At the harmonic transition-state theory on RPBE//rev-vdW-DF2 level, N$_{2}$(ads) → 2 N(ads) on Mo(110) covered with 7.1 NH nm⁻² (1.12 nm² cell) (remark: the layer has a lower arrangement that the search missed; the layer rearranges into a higher form than its reference, and a lower one may exist; the search may have missed a lower arrangement of the layer; any barrier to entering the layer is left out) shows a common logarithm of the reaction probability per surface collision from the gas phase at 300 °C, layer blocking not included of -8.0. According to harmonic transition-state theory on rev-vdW-DF2, the reaction RuCp2* → Ru(cyclo[CCHCHCHCH])(Cp)* + H* on Ru(0001) precovered with 3.8 NH per nm² (1.59 nm² cell) (remark: this method missed its lab check on clean surfaces' barriers; any barrier to entering the layer is left out; may be too fast, as any rise to the separated fragments isn't counted) has a common logarithm of the reaction probability per surface collision from the gas phase at 300 °C, layer blocking not included of -0.1.